First-principles data

Crystal; System; Functional; Remark; Result
Cl-covered Al3Ta(110) surface with Al termination (atomic Cl adlayer); 1.4 nm² cell; rev-vdW-DF2; "not checked against measurements; the surface itself rearranges"; "mean reaction energy per adsorbate for forming the adlayer from Cl2(g), at 7.2 nm⁻² -2.27 eV; mean reaction energy per adsorbate for forming the adlayer from Cl2(g), at 8.6 nm⁻² -2.24 eV; mean reaction energy per adsorbate for forming the adlayer from Cl2(g), at 10.0 nm⁻² -2.15 eV"
an adlayer of Cp on Ru(10-11); 0.93 nm² cell; r2SCAN+rVV10//rev-vdW-DF2; "not checked against measurements; a forced packing, past saturation"; integral formation energy per adsorbate at 4.3 nm⁻², CH4(g)/H2(g) references 4.98 eV
an adlayer of CH3CH(CH3)O on Si/Ti-terminated Ti5Si3(0001); 1.44 nm² cell; rev-vdW-DF2; "not checked against measurements; the surface itself rearranges; a forced packing, past saturation; the program warned about an electronic state"; average formation energy per adsorbate at a coverage of 6.3 nm⁻², relative to gas-phase CH4, H2O and H2 0.85 eV
CN adsorbed on Ni-terminated δ-Ni2Si(100) (axes b < a < c); 1.05 nm² cell; rev-vdW-DF2; "not checked against measurements; the surface itself rearranges; at best metastable in rev-vdW-DF2"; average formation energy per adsorbate at a coverage of 9.6 nm⁻², relative to gas-phase CH4, NH3 and H2 2.92 eV
adsorption layer of CH3C on the (210) facet of HfSi (silicon termination, cell edges b < c < a); 1.07 nm² cell; RPBE//rev-vdW-DF2; not checked against measurements; "integral formation energy per adsorbate at 0.9 nm⁻², CH4(g)/H2(g) references 2.43 eV; integral formation energy per adsorbate at 1.9 nm⁻², CH4(g)/H2(g) references 2.39 eV; integral formation energy per adsorbate at 3.7 nm⁻², CH4(g)/H2(g) references 2.41 eV; integral formation energy per adsorbate at 5.6 nm⁻², CH4(g)/H2(g) references 2.62 eV; integral formation energy per adsorbate at 6.5 nm⁻², CH4(g)/H2(g) references 2.69 eV; integral formation energy per adsorbate at 7.5 nm⁻², CH4(g)/H2(g) references 2.83 eV"
CH-covered Si-terminated MnP-type RhSi(011) (cell setting b < a < c); 1.58 nm² cell; r2SCAN+rVV10//rev-vdW-DF2; not checked against measurements; integral formation energy per adsorbate at 0.6 nm⁻², CH4(g)/H2(g) references 2.06 eV
C adatom layer on the (111) face of iridium; 1.03 nm² cell; RPBE//rev-vdW-DF2; a forced packing, past saturation; integral formation energy per adsorbate at 15.5 nm⁻², CH4(g)/H2(g) references 3.56 eV
adlayer of MeCp on Hf/N-terminated HfN(100); 1.03 nm² cell; RPBE//rev-vdW-DF2; "not checked against measurements; the program warned about an electronic state"; "integral formation energy per adsorbate at 2.9 nm⁻², CH4(g)/H2(g) references 6.85 eV; integral formation energy per adsorbate at 3.9 nm⁻², CH4(g)/H2(g) references 7.12 eV"